Simulation summary

At the DD-r²SCAN level, Ru on C's site in C [Fd-3m] (net spin 1 μB at charge +1 and 0 μB at charge 0) (remark: such values missed their lab check) shows a vertical emission energy if radiative (electron capture at charge +1) of 5.30 eV, a vertical photoionization energy (electron release from charge 0) of 5.41 eV, a vertical emission energy if radiative (hole capture at charge 0) of 0.17 eV and a vertical photoionization energy (hole release from charge +1) of 0.29 eV.